With transition-state theory on optB88-vdW//r2SCAN+rVV10, we obtain for tetrakis(dimethylamido)titanium adsorbed on a full inhibitor layer of acetylacetone (enol) (bound by Hacac → C5H7O2* + ½ H2; 2.5 per nm²) on Ru (0001), bare (surface cell area 1.57 nm²) (remark: not checked against measurements; with estimated vibrations) an Arrhenius activation energy of molecular desorption at 250 °C of 1.00 eV, a 150 °C rate constant for desorption as the intact molecule, as log10(k/s⁻¹) of 6.9, a 250 °C rate constant for desorption as the intact molecule, as log10(k/s⁻¹) of 9.2 and a 350 °C rate constant for desorption as the intact molecule, as log10(k/s⁻¹) of 10.7.
Calculations on O-site H (HO) in tetragonal BaTiO3 (P4mm) (at the 1b Wyckoff position, CN = 2 (Ti), d_avg = 2.05 Å, growth conditions most favourable for incorporation, Δμ(H) = -0.71 eV, Δμ(O) = -5.39 eV, zero = pure element) with r2SCAN with HSE06 band edges (remark: the perfect host is probably unstable at 0 K; not checked against measurements) yield an energy of formation for net charge +1 with the electron chemical potential at the VBM of -3.40 eV and a formation energy (EF = Eg/2) of -1.75 eV.
Calculations on the reaction Mo(N(CH3)2)4* → Mo(CH3NCH2)(N(CH3)2)3* + H* on Si-terminated hexagonal MoSi2(10-11) with rev-vdW-DF2 (remark: this method missed its lab check; the barrier may be too low, as DFT didn't follow the whole path) yield an energy barrier for the surface reaction from the adsorbed initial state of 1.08 eV and a TS energy vs. gas-phase reactant of -1.43 eV.
Calculations on the reaction Ru(tmm)(CO)3 → Ru(tmm)(CO)2* + CO (Ru(tmm)(CO)3 = tricarbonyl(trimethylenemethane)ruthenium) on (101)-oriented α-cristobalite SiO2 with surface Si–H species at an areal density of 4.9 nm⁻² (surface cell area 1.63 nm²) with ωB97M-V//r2SCAN+rVV10 (remark: not checked against measurements) yield an energy of the separated products relative to the separated reactants of 0.94 eV.
Calculations on dissociative electron attachment to gas-phase IrOCl2 yielding O⁻ and IrCl2 with r2SCAN-D4//ωB97X-D3(BJ) (remark: not checked against measurements) yield a 0 K thermochemical threshold energy of 3.16 eV.
With r2SCAN (VASP), we obtain for substitutional Ge on the Si site at the I3 (T2) (0001) stacking fault in Si (P6_3/mmc) (charge state 0, relative to its bulk site) (remark: not checked against measurements) an E_seg (hexagonal stacking, 1.2 Å from the fault midplane) of -0.005 eV, an E_site at d = 2.0 Å from the fault center (cubic layer) of 0.015 eV, an E_site at d = 4.3 Å from the fault center (cubic layer) of 0.014 eV, an E_seg (hexagonal stacking, 5.1 Å from the fault midplane) of -0.003 eV and an E_seg (hexagonal stacking, 13.8 Å from the fault midplane) of 0.000 eV.
With r2SCAN + T-matrix and Boltzmann transport, we obtain for Hf-site P (PHf) in monoclinic HfO2 (off-centre P configuration, q = -1, n_def = 1 × 10^20 cm^-3, phonon–electron scattering omitted) (remark: this method missed its lab check on dopants that give free carriers; the host's anharmonic force constants fit less well than usual) an average inverse relaxation time for phonon-defect scattering at 1.5 THz (mass term only) of 0.70 ns⁻¹, an average inverse relaxation time for phonon-defect scattering at 2 THz (mass term only) of 2.1 ns⁻¹, an average inverse relaxation time for phonon-defect scattering at 3 THz (mass term only) of 12 ns⁻¹, an average inverse relaxation time for phonon-defect scattering at 4 THz (mass term only) of 37 ns⁻¹, an average inverse relaxation time for phonon-defect scattering at 6 THz (mass term only) of 51 ns⁻¹ and an average inverse relaxation time for phonon-defect scattering at 8 THz (mass term only) of 20 ns⁻¹.
Calculations on an In atom (bonded to 6 O at 2.07 to 2.30 Å) in amorphous InGaZnO_x (In/Ga/Zn molar ratio 1/3/6) (quenched structure 2, no defects) with HSE06 on r2SCAN geometries (remark: such values missed their lab check, which had only other elements; a learned potential made the glass) yield a ¹¹⁵In NQCC (C_Q) of 269 MHz.